First-principles data

At the harmonic transition-state theory on rev-vdW-DF2 level, Al(iPr-amd)I2* dissociation on Al/Co-terminated CoAl(110) (forming AlI2* + iPr-amd*) (iPr-amd: N,N'-diisopropylacetamidinate) (remark: this method missed its lab check on barriers; a bond is so stretched that an adsorbate may be little more than its pieces; only an estimate, as no saddle converged; further bonds break past the saddle) shows a log10 of the backward rate constant in s⁻¹ (300 °C, per site at unit coverages) of -9.7.

According to harmonic transition-state theory on r2SCAN+rVV10//rev-vdW-DF2, the reaction TiCpCl* → TiCl* + (Cp)* on Si-terminated C54-TiSi2(111) (remark: the same calculation in rev-vdW-DF2 missed its lab check on barriers; the surface itself rearranges; the saddle is mainly another motion than the bond's breaking) has a log10 of the backward rate constant in s⁻¹ (300 °C, per site at unit coverages) of 7.7.

According to harmonic transition-state theory on rev-vdW-DF2, the reaction SiFI* → SiF* + I* on Si-terminated tetragonal WSi2(112) (remark: this method missed its lab check on barriers; the surface itself rearranges; the saddle is mainly another motion than the bond's breaking) has a log10 of the backward rate constant in s⁻¹ (300 °C, per site at unit coverages) of 9.8.

According to harmonic transition-state theory on r2SCAN+rVV10//rev-vdW-DF2, CH_ad → C_ad + H_ad on Al/Sc-terminated Al3Sc(111) (remark: the same calculation in rev-vdW-DF2 missed its lab check on barriers; an adsorbed atom has sunk below the surface) has a log10 of the backward rate constant in s⁻¹ (300 °C, per site at unit coverages) of -2.5.